HSE gives SrW6Br6Cl8 (R-3, rhombohedral) a computed band-gap energy of 4.30 eV.
HSE gives Na2MgNb4O8 (P2/c, monoclinic) a magnetization M of 0.00 Bohr magnetons per atom.
r2SCAN+rVV10 gives calcium hafnium sulfide (CaHfS3) (Pnma, orthorhombic) a density of 4.84 g/cm3, a signed distance to the hull of all other phases (positive above) of 19 meV per atom and a cohesive energy Ec of 5.69 eV per atom.
r²SCAN gives CsTi3GeBi4 (P6/mmm, hexagonal) (remark: the magnetic order is undecided) a magnetization M of 0.21 Bohr magnetons per atom.